Calculated properties

Ge (space group Fd$\bar{3}$m, no. 227), C substituting for Ge at the Lomer dislocation, Burgers vector 1/2⟨110⟩, line along ⟨110⟩, glide plane (001), core structure: 5/7 ring, one defect per 16.1 Å of line
functional: HSE06 on r²SCAN geometries
remark: not checked against measurements; an electronic state is unsure; the crystal between the cell's cores is strongly sheared
stable q (core site, E$_F$ 12% of the way from VBM to CBM): 0.00 e
most stable charge state in the bulk with the Fermi level 12% of the way up the gap: 0.00 e

indium phosphide (InP) (space group F$\bar{4}$3m, no. 216), silicon on the phosphorus sublattice at the In-core 90° Shockley partial dislocation, Burgers vector 1/6⟨112⟩, line along ⟨110⟩, glide plane (111), core structure: glide set, with the double-period reconstruction, one defect per 16.7 Å of line
functional: HSE06 on r²SCAN geometries
remark: not checked against measurements
stable q (core site, E$_F$ 64% of the way from VBM to CBM): 1 e
most stable charge state in the bulk with the Fermi level 64% of the way up the gap: -1 e
ε(0/-1) − E$_{VBM}$ in the bulk: 0.14 eV

K_i in amorphous SnO$_2$, Fermi level at mid-gap
functional: r2SCAN meta-GGA
remark: not checked against measurements; a learned potential made the glass
most stable charge state: 1 e

one excess Be atom in hydrogenated a-SiN at 20 at.% H, Fermi level at mid-gap
functional: DD-PBE0 on r²SCAN geometries
remark: not checked against measurements; the glass is a bond-switching model; no lower charge was tried; the guest binds to a flaw of the glass in some cells
most stable charge state: 0.00 e

an extra Co atom in amorphous ZrO2, Fermi level at mid-gap
functional: HSE06 on r²SCAN geometries
remark: not checked against measurements; a learned potential made the glass
most stable charge state: 2 e

Si (space group Fd$\bar{3}$m, no. 227), Tl substituting for Si at the Lomer dislocation, Burgers vector 1/2⟨110⟩, line along ⟨110⟩, glide plane (001), core structure: 5/7 ring, one defect per 15.4 Å of line
functional: HSE06 on r²SCAN geometries
remark: not checked against measurements; the crystal between the cell's cores is strongly sheared
lowest-formation-energy charge state in the dislocation core, E$_F$ at midgap: -1 e
stable q (bulk site, E$_F$ − E$_V$ = E$_g$/2): -1 e
ε(0/-1) − E$_{VBM}$ in the bulk: 0.20 eV

a-SiO$_2$ with one OH per six Si and one extra Ga atom, Fermi level at mid-gap
functional: r2SCAN meta-GGA
remark: not checked against measurements; the glass is a bond-switching model
most stable charge state: 1 e

zinc sulfide (ZnS) (space group F$\bar{4}$3m, no. 216), nitrogen on the sulfur sublattice at the Zn-core 30° Shockley partial dislocation, Burgers vector 1/6⟨112⟩, line along ⟨110⟩, glide plane (111), core structure: glide set, unreconstructed, one defect per 15.2 Å of line
functional: HSE06 on r²SCAN geometries
remark: not checked against measurements
lowest-formation-energy charge state in the dislocation core, E$_F$ at midgap: -1 e
stable q (bulk site, E$_F$ − E$_V$ = E$_g$/2): -1 e
ε(0/-1) − E$_{VBM}$ in the bulk: 0.15 eV

added Sb atom in a-SiBCN (8% H), Fermi level at mid-gap
functional: r2SCAN meta-GGA
remark: not checked against measurements; the glass is a bond-switching model; the guest binds to a flaw of the glass in some cells; an electronic state is unsure
most stable charge state: 0.00 e